Q: What does MACE-MPA-0 (machine-learned potential) give for a neutral missing La atom in La3AlO (#221) (40-atom cell, chemical potentials of the pure elements)?
A: The defect formation energy is 1.21 eV.

Q: What does SevenNet-l3i5 (machine-learned potential) give for neutral interstitial O in Au (#166) (27-atom cell, chemical potentials of the pure elements) (remark: doubtful: it includes the strain energy of another functional's geometry)?
A: The defect formation energy is 1.52 eV.

Q: What does GGA-PBEsol give for a neutral missing Fe atom in cubic Laves phase ZrFe2 (24-atom supercell, Fe-rich conditions)?
A: The defect formation energy is 2.82 eV.

Q: What does GGA-PBEsol give for a neutral Ag vacancy in Sc4AuAg2In (R-3m) (32-atom cell, from the pure elements)?
A: The defect formation energy is 1.35 eV.

Q: What does PET-OMAD-S (machine-learned potential) give for a neutral missing Pt atom (site 4 of 7) in Pt7PdGe2Si6 (#6) (32-atom cell, chemical potentials of the pure elements)?
A: The defect formation energy is 2.17 eV.

Task: estimate the r2SCAN meta-GGA result for a neutral missing Zn atom (4-fold site) in Sr2Zn3Ga5 (#115) (30-atom cell, chemical potentials of the pure elements).
Answer: defect formation energy 0.95 eV

Q: What does r2SCAN+SOC give for a neutral La vacancy (site 2 of 2) in La3Ag3Zn8 (C2/m) (28-atom cell, from the pure elements) (remark: doubtful: it includes the strain energy of another functional's geometry)?
A: The defect formation energy is 3.22 eV.

Task: estimate the r2SCAN+SOC result for a neutral missing Ga atom (site 2 of 4) in Ga4N3As (#31) (32-atom cell, chemical potentials of the pure elements) (remark: doubtful: it includes the strain energy of another functional's geometry).
Answer: defect formation energy 4.59 eV

Task: estimate the MS-B86bl result for a neutral missing In atom in CaZnIn (#62) (24-atom cell, chemical potentials of the pure elements) (remark: doubtful: it includes the strain energy of another functional's geometry).
Answer: defect formation energy 1.55 eV

Q: What does GGA-PBEsol give for neutral interstitial O in B2 ScPd (32-atom supercell, Sc-rich conditions)?
A: The defect formation energy is -3.66 eV.

Task: estimate the AM05 result for a neutral Ni vacancy (site 1 of 2) in RuPtNi2Al4 (P4/mmm) (32-atom cell, from the pure elements) (remark: doubtful: it includes the strain energy of another functional's geometry).
Answer: defect formation energy 0.95 eV

Task: estimate the HSE06 hybrid DFT result for a neutral missing Ca atom in CaLaCo4P4 (#123) (40-atom cell, chemical potentials of the pure elements) (remark: doubtful: it includes the strain energy of another functional's geometry).
Answer: defect formation energy 3.67 eV

Q: What does BEEF-vdW give for a neutral missing Co atom (next to 11 Co and 1 Ta) in TaCo8 (#139) (27-atom supercell, Ta-rich conditions) (remark: doubtful: it includes the strain energy of another functional's geometry)?
A: The defect formation energy is 1.81 eV.

Q: What does HSE06 hybrid DFT give for a neutral missing Eu atom in Eu3B2O6 (#167) (44-atom cell, chemical potentials of the pure elements) (remark: doubtful: it includes the strain energy of another functional's geometry)?
A: The defect formation energy is 3.10 eV.

Q: What does GGA-PBEsol give for a neutral missing Cu atom (next to 2 Cu, 4 In and 6 Ni) in Ni5Cu3In4 (#10) (24-atom cell, chemical potentials of the pure elements)?
A: The defect formation energy is 1.02 eV.

Q: What does DFT-LDA give for a neutral Cu vacancy in Y5Co2Cu (Fmmm) (32-atom cell, from the pure elements) (remark: doubtful: it includes the strain energy of another functional's geometry)?
A: The defect formation energy is 1.33 eV.

Q: What does r2SCAN+SOC give for a neutral Hf antisite on the Al site in HfPt5Al (#123) (28-atom cell, chemical potentials of the pure elements) (remark: doubtful: it includes the strain energy of another functional's geometry)?
A: The defect formation energy is 1.05 eV.

Q: What does r2SCAN+D3(BJ)-ATM give for a neutral Hf vacancy in LaHf2Zn9 (R-3m) (36-atom cell, from the pure elements)?
A: The defect formation energy is 2.16 eV.

Task: estimate the GGA-PBEsol result for a neutral Ni vacancy (next to 1 Co, 3 Mn and 8 Ni) in MnCoNi6 (C2/m) (32-atom cell, from the pure elements).
Answer: defect formation energy 1.82 eV

Task: estimate the MS-PBEl result for a neutral missing Sb atom in SrScSb (#139) (30-atom cell, chemical potentials of the pure elements) (remark: doubtful: it includes the strain energy of another functional's geometry).
Answer: defect formation energy 3.90 eV

Task: estimate the HSE06 hybrid DFT result for neutral interstitial Cu in K4HClBr2 (#10) (32-atom cell, chemical potentials of the pure elements).
Answer: defect formation energy 1.88 eV

Task: estimate the r2SCAN+D3(BJ)-ATM result for the neutral B self-interstitial in RaB2SnO6 (#148) (40-atom cell, chemical potentials of the pure elements) (remark: doubtful: the cell's symmetry or starting geometry may have kept it from a lower structure).
Answer: defect formation energy 7.22 eV

Q: What does PET-OMat-S (machine-learned potential) give for a neutral Ta vacancy in HfTaB4 (P6/mmm) (54-atom cell, from the pure elements)?
A: The defect formation energy is 2.29 eV.

Q: What does r2SCAN meta-GGA give for a neutral C antisite on the Si site (site 4 of 5) in Ge2Si5C (#156) (32-atom cell, chemical potentials of the pure elements)?
A: The defect formation energy is 1.19 eV.

Q: What does DFT-LDA give for a neutral missing Mo atom (site 2 of 2) in MoN (#194) (32-atom supercell, N-rich conditions) (remark: doubtful: it includes the strain energy of another functional's geometry)?
A: The defect formation energy is -0.75 eV.

Task: estimate the TPSS result for a neutral missing O atom (site 2 of 3) in CaMg3O4 (#47) (32-atom cell, chemical potentials of the pure elements) (remark: doubtful: it includes the strain energy of another functional's geometry).
Answer: defect formation energy 6.71 eV

Q: What does PET-OMAD-S (machine-learned potential) give for a neutral N interstitial in TaNi7 (P-6m2) (24-atom cell, Ta-rich)?
A: The defect formation energy is 0.05 eV.

Task: estimate the r2SCAN meta-GGA result for a neutral missing Ba atom (3-fold site) in Ba9In4N (#2) (28-atom cell, chemical potentials of the pure elements).
Answer: defect formation energy 1.61 eV

Task: estimate the GGA-PBEsol result for a neutral missing Se atom (5-fold site) in RbKSe5 (#8) (28-atom cell, chemical potentials of the pure elements).
Answer: defect formation energy 0.60 eV

Task: estimate the DFT-LDA result for a neutral Nb vacancy in Nb4GaS8 (F-43m) (26-atom cell, from the pure elements) (remark: doubtful: it includes the strain energy of another functional's geometry).
Answer: defect formation energy 4.10 eV

Q: What does MACE-MPA-0 (machine-learned potential) give for a neutral Ag antisite on the Pd site in Ca4PdAg (#123) (24-atom cell, chemical potentials of the pure elements)?
A: The defect formation energy is 0.98 eV.

Task: estimate the GGA-PBEsol result for a neutral Au antisite on the Rh site in Mg4RhPd2Au (#166) (32-atom cell, chemical potentials of the pure elements) (remark: doubtful).
Answer: defect formation energy -0.41 eV